DFT (PBEsol) gives PtSeS (P2/m) (remark: doubtful: it includes the strain energy of another functional's geometry) a formation energy of -0.40 eV per atom.

r2SCAN+rVV10 gives GaAlSeS (P3m1) a formation energy of -0.86 eV per atom.

r2SCAN+D3(BJ) gives Ba2CdO3 (C2/c) (remark: doubtful: it includes the strain energy of another functional's geometry) a formation energy of -2.31 eV per atom.

r2SCAN+SOC predicts that Ba4SnSiS8 (Pm) has a formation energy of -1.80 eV per atom.